{"compound": "ScHfPt4In2", "space_group": "No. 187", "system": "substitutional Ti impurity at the Hf site, 1 in 4", "method": "PBEsol", "substitution energy E_sub [eV]": 0.92}
{"compound": "B11 TiAu", "space_group": "P4/nmm", "system": "Ge substituting for Ti, 1 in 16", "method": "HSE06", "substitution energy E_sub [eV]": 0.90}
{"compound": "Al2PAs", "space_group": "No. 21", "system": "substitutional Si impurity at the As site (site 1 of 2), 1 in 12", "method": "HSE06", "remark": "doubtful: it includes the strain energy of another functional's geometry", "substitution energy E_sub [eV]": 2.98}
{"compound": "Zn4S3Se", "space_group": "P63mc", "system": "Br substituting for Se, 1 in 6", "method": "PET-OMat-S (machine-learned potential)", "substitution energy E_sub [eV]": 0.63}